DFT results

| Crystal | Symmetry | Theory | Result |
|---|---|---|---|
| NbRb2I5Cl | I4mm | r2SCAN+rVV10 | electron mass (in the ab plane) 1.5 m_e; electron mass (along c) 0.92 m_e |
| CoMn3 | Immm | DFT (r2SCAN) | states at the Fermi level per eV per atom of its element (Mn 3d) 0.37; states at the Fermi level per eV per atom of its element (Co 3d) 0.19 |
| Zn2Ag4MgSr | R-3m | DFT (r2SCAN) | permittivity at 633 nm (ε1) -15; permittivity at 633 nm (ε2) 8.1 |
| FeLaGeN | P4/nmm | DFT (r2SCAN) | energy of formation -0.82 eV/atom |
| BiGa2Ba5 | I4/mcm | DFT (r2SCAN) | log moment slope with log volume 0.64; hydrostatic bulk modulus 22.0 GPa |
| FeAu2 | I4/mmm | DFT (r2SCAN) | absorption of a small sphere in water (400 to 700 nm) 19 μm²/μm³; absorption of a small sphere in water (700 to 1350 nm) 3.9 μm²/μm³ |
| Ga4Fe2Zr3 | C2/m | DFT (r2SCAN) | volume 17.0 Å³/atom |
| Y5Pd4In | P4/mmm | DFT (r2SCAN) | resistivity times mean free path along worst axis 19.3 ×10⁻¹⁶ Ω m² |
| Y4MgTe5 | I4/m | r2SCAN+rVV10 | field gradient Vzz (Y) 0.75 ×10²¹ V/m²; field gradient's asymmetry (Y) 0.56; field gradient Vzz (Mg) 0.33 ×10²¹ V/m²; field gradient's asymmetry (Mg) 0.00; quadrupole coupling size (Mg) 1.58 MHz; highest NQR line (Mg) 0.475 MHz |
| NaTl3MnCl6 | R-3c | r2SCAN+U+rVV10 | energy above hull 6 meV/atom; density 5.10 g/cm³; formation energy with spin-orbit coupling -1.418 eV/atom |
| ZnMnRbH6 | P-6m2 | hybrid DFT (HSE06) | calculated band gap 2.12 eV |
| CsFe2AuBr8 | C2/m | r2SCAN+U+rVV10 shifted to the HSE06 gap | refractive index at long wavelengths 2.00; electronic permittivity 3.99; refractive index at 589 nm 2.30; birefringence at long wavelengths 0.120; birefringence at 589 nm 0.316; onset of direct absorption at 1 per μm 2.22 eV |